Computed values

| Compound | Space group | Case | Method | Remark | Result |
|---|---|---|---|---|---|
| rhombohedral bismuth telluride | R-3m | substitutional Zn on the Bi site (Zn_Bi) | HSE06 + a hydrogenic model with r²SCAN's band mass | spin-orbit coupling matters here, and is left out; this method missed its lab check | transition level above valence band (0/-1) 0.00 eV; transition level below conduction band (0/-1) 0.86 eV |
| Ir(acac)(CO)2 on Ir(100) | - | acac: acetylacetonate | rev-vdW-DF2 | - | longest Ir-C bond length within the adsorbate 2.05 Å |
| amorphous SiO2 with 4.1 OH per nm² | - | band of the antisymmetric deformation of CH3 bonded to C (mixed with the scissor of CH2 bonded to two C; 2 modes per cell) at the reacting site after the step O-H* + O-Si(nPr)Cl2* → (O)2Si(nPr)Cl* + HCl (earlier: Si(nPr)Cl3 binds at O-H and loses Cl as HCl), 1.5 nm² cell | PBEsol | not checked against measurements; one small patch, and a learned potential made the glass; the product may have lower forms; rough, from few k-points | infrared intensity (per cell, summed over both in-plane directions) 11 km/mol |
| bare molybdenum (110) substrate | - | band of the in-plane vibration of H bonded to three Mo (mixed with the up-and-down vibration of H bonded to three Mo; the higher in wavenumber of 2 such; one mode per cell) at the reacting site after the step NMe2* → MeN=CH2* + H* (earlier: NMe2 is adsorbed alone), lateral cell size 1.1 nm² | rev-vdW-DF2 | not checked against measurements; the product may have lower forms | infrared intensity (per cell, field normal to the surface) 0.3 km/mol |